Simulation summary

Task: estimate the HSE06 result for V_O defect in the interface region of SiO₂ on Si(111) (layer: amorphous SiO₂, distance from interface 1: 2.4 Å, bonded atoms: 2 Si) (remark: one site in one model; the carrier is trapped on other atoms nearby; its rebonding leaves an atom further out short of a bond; this method missed its lab check).
Answer: effective correlation energy U for defect charge q = +1 -0.75 eV

Q: What does HISS give for an In vacancy near the interface of pseudomorphic In₀.₅Ga₀.₅As on InP(001) (8.1-Å depth into In₀.₅Ga₀.₅As relative to interface 1, bonded to 4 As atoms) (remark: one site in one model; the defect moves or rebonds away from this site; not converged with the cell's size; the same calculation in HSE06 missed its lab check)?
A: The effective correlation energy U for defect charge q = +2 is -0.39 eV, the effective correlation energy U for defect charge q = +1 is 0.98 eV and the effective correlation energy U for defect charge q = 0 is -0.80 eV.

Q: What does r2SCAN give for oxygen vacancy (V_O) close to the interface between amorphous La₂O₃ and amorphous SiO₂ (layer: amorphous La₂O₃, distance from interface 1: 3.1 Å, bonded atoms: 4 La) (remark: one site in one model; a charge may be bound only by the small cell; the same calculation in HSE06 missed its lab check)?
A: The effective correlation energy U for defect charge q = 0 is 0.26 eV.

Q: What does r²SCAN+rVV10 give for the oxygen vacancy near the interface between amorphous Al₂O₃ and SnO(001) (layer: amorphous Al₂O₃, distance from interface 2: 2.6 Å, bonded atoms: 3 Al) (remark: one site in one model; a lower structure may be missing; the same calculation in HSE06 missed its lab check)?
A: The effective correlation energy U for defect charge q = +1 is -0.59 eV.

Task: estimate the TASK result for an extra oxygen atom in an interstitial position near the SiO₂/SiC(11-20) boundary (4H polytype) (1.7 Å into the 4H-SiC from interface 2, bonded to 3 Si at charge +2, bonded to 1 C + 1 Si at charge -2) (remark: one site in one model; includes a wider rearrangement of the stack; the defect moves or rebonds away from this site; the same calculation in HSE06 missed its lab check).
Answer: effective correlation energy U for defect charge q = 0 2.32 eV

Q: What does r2SCAN give for interstitial F near the interface of amorphous Al2O3 on amorphous InGaZnO4 (6.3 Å into the amorphous InGaZnO4 from interface 2, bonded to 2 In at charge +1, bonded to 2 In + 1 Zn at charge -1) (remark: one site in one model; includes a wider rearrangement of the stack; involves a charge at which the stack's own anions bond to each other; the defect moves or rebonds away from this site; not converged with the cell's size; its depth differs with its charge; the same calculation in HSE06 missed its lab check)?
A: The effective correlation energy U for defect charge q = 0 is -0.83 eV.

Q: What does HISS give for an N vacancy near the interface of SiO2 on Si3N4 (model 2) (layer: amorphous Si₃N₄, distance from interface 2: 2.2 Å, bonded atoms: 3 Si) (remark: one site in one model; not converged with the cell's size; the same calculation in HSE06 missed its lab check)?
A: The effective correlation energy U for defect charge q = +2 is -2.19 eV and the effective correlation energy U for defect charge q = +1 is 2.90 eV.

Q: What does r2SCAN give for a Si vacancy near the interface of a HfO₂/SiO₂ stack on Si(001) (at a depth of 1.7 Å in the Si from interface 1, between its upper (001) surface and SiO₂, site bound to 4 Si) (remark: one site in one model; includes a wider rearrangement of the stack; not converged with the cell's size; the same calculation in HSE06 missed its lab check)?
A: The effective correlation energy U for defect charge q = -1 is 0.55 eV.